{"formula": "Zn6S5Se", "sg": "P31m, no. 157", "xc": "vdW-DF-cx", "computed energy band gap [eV]": 2.22}